Ba2GdMoO6 (space group C2/m, #12) by r2SCAN+U => minimum molybdenum–oxygen bond distance d_min 1.91 Å, minimum gadolinium–oxygen bond distance d_min 2.26 Å, minimum barium–oxygen bond distance d_min 2.80 Å